Calculated properties

4H-SiC–amorphous Sc0.7Sn0.3O1.65 interface; r²SCAN with hybrid band edges (remark: a learned potential made the glass; this method failed a lab check: barrier for electrons); CBO (insulator − the semiconductor) -0.253 eV